First-principles data

HCOOH* + Cl* → HCOO* + HCl* on Mo(110) was studied in harmonic transition-state theory on optB88-vdW//rev-vdW-DF2 (remark: the same calculation in rev-vdW-DF2 missed its lab check on barriers), where its log10 of the forward reaction rate per site in s⁻¹ at unit coverages and 200 °C equals -0.4, its log10 of the forward reaction rate per site in s⁻¹ at unit coverages and 300 °C equals 2.0, its log10 of the forward reaction rate per site in s⁻¹ at unit coverages and 400 °C equals 3.7 and its log10 of the reverse rate coefficient in s⁻¹ per surface site at 300 °C, for unit coverages of the reacting species equals 11.3.
Within ωB97M-V//r2SCAN+rVV10, the etch reaction LiF(s) + Hacac(g) → Li(acac)(g) + HF(g) of bulk solid LiF (space group Fm-3m) (remark: only r2SCAN+rVV10 has a lab check's verdict) is found to have an overall reaction energy per atom removed of 2.18 eV.